DFT results

According to GGA-PBEsol, FePt₄Pd₄(110) surface (I4/mmm, no. 139) (film thickness 11.6 Å) has a surface energy of 1.95 J m⁻².
According to r2SCAN-L, a neutral C interstitial in Y3N2 (R-3m) (35-atom cell, N-rich) (remark: doubtful: it includes the strain energy of another functional's geometry) has a ΔEf of -0.97 eV.
According to GGA-PBEsol, the neutral point defect V_{Si} in BaSrSi (F4̄3m, no. 216) (24-atom supercell) (remark: doubtful: the moment doesn't fit the electron count, so bands are partly filled on this k-mesh) has a net magnetic moment of the simulation cell (spin only) of 1.484 μB and a largest local spin magnetic moment μ_spin of 0.033 μB.
At the BEEF-vdW level, the point defect Al_{Sb} in SnSb₃ (R3̄m, no. 166) (1 out of 24) (remark: doubtful: it includes the strain energy of another functional's geometry) shows a substitution energy E_sub of 0.83 eV.
According to MACE-MPA-0 (machine-learned potential), CrTi₂MoN₄ (P3m1, no. 156) has a C44 of 121.6 GPa, a Poisson's ratio (Hill) of 0.295, a vL (polycrystal) of 9.070 km s⁻¹, a polycrystalline transverse sound velocity of 4.892 km s⁻¹ and an elastic Debye temperature θD of 767.5 K.
According to r²SCAN, CsKSc₂Te₄ (C2/m, no. 12) has a computed band gap of 1.19 eV.
According to optB86b-vdW, the neutral point defect Agᵢ in SrAgCuGe₂ (I4̄m2, no. 119) (25-atom supercell) has an electronic density of states near the Fermi level (within about 0.4 eV) of 0.309 states/eV per atom.
According to GGA-PBEsol, the neutral point defect V_{Zn} in HfTiZn₂ (Fm3̄m, no. 225) (32-atom supercell) has an electronic density of states near the Fermi level (within about 0.4 eV) of 0.754 states/eV per atom.
At the HSE06 level, Au₅Al (P6̄2m, no. 189) shows a computed band gap of 0.00 eV.
According to GGA-PBEsol, the (110) surface of Ag5Cu (P4/mmm) (6.0 Å film) has a surface energy of 1.20 J m⁻².
At the v2-sregTM level, Sc4CN (P2/m) shows an electronic density of states near the Fermi level (within about 0.4 eV) of 0.745 states/eV per atom.
According to mBEEF, Hg₂STe(110) surface (I4̄2d, no. 122) (film thickness 6.6 Å) has an electron affinity χ of 4.56 eV.
According to HSE06, Al2Se2S (P1) has an electron effective mass m* of 0.38 m₀.
At the rev-vdW-DF2 level, NbMoSe₂Te₂ (Cm, no. 8) shows a computed band gap of 0.00 eV.
According to HSE06, the point defect As_{Se} in KCuSe (P6₃/mmc, no. 194) (1 out of 8) (remark: doubtful: it includes the strain energy of another functional's geometry) has a substitution energy E_sub of 1.91 eV.
At the HSE06 level, the neutral point defect V_{Tl} in Na₂LiTlCl₆ (R3, no. 146) (supercell size: 40 atoms, reference: pure elements) (remark: doubtful: it includes the strain energy of another functional's geometry) shows a ΔEf of 5.68 eV.
At the HSE06 level, the point defect Cu_{Pd} in Mg₂YPd (Cmcm, no. 63) (1 out of 6) shows a substitution energy E_sub of 1.67 eV.
According to MACE-MPA-0 (machine-learned potential), Mn₂AlO₆ (P3̄1m, no. 162) has a Voigt–Reuss–Hill shear modulus of 84.12 GPa, an E_VRH of 215.0 GPa, a C11 of 303.2 GPa, a C12 of 109.3 GPa, a C13 of 105.1 GPa and a C33 of 223.0 GPa.
At the optB88-vdW level, the point defect Ag_{Pd} in SrPdIn₄ (P2₁/m, no. 11) (1 out of 4) shows an electronic density of states near the Fermi level (within about 0.4 eV) of 0.394 states/eV per atom.
According to r2SCAN+SOC, the (001) surface of Y2Hf2N3 (C2/m) (10.9 Å film) (remark: doubtful: it includes the strain energy of another functional's geometry) has a surface energy of 1.80 J m⁻².
According to r²SCAN, Hf2FeCo4Ni2 (C2) has a heat of formation of -0.27 eV atom⁻¹.
According to r²SCAN, the (101) surface of MoPt (P4/mmm) (4.5 Å film) has an average nearest-neighbor distance of 2.607 Å, a geometric slab thickness excluding atomic radii of 2.350 Å and a minimum atomic pair distance r_min of 2.563 Å.
According to vdW-DF2, Cu21SiGe2 (Immm) (remark: doubtful: it includes the strain energy of another functional's geometry) has a Cu₇Si–Cu₇Ge mixing energy (Fm3̄m endmembers as reference) of -0.381 meV per atom.
At the GGA-PBEsol level, a neutral Nb-on-Hf antisite (site 2 of 2) in Hf3ZrNb2N6 (P-6m2) (48-atom cell) shows an electronic density of states near the Fermi level (within about 0.4 eV) of 0.359 states/eV per atom.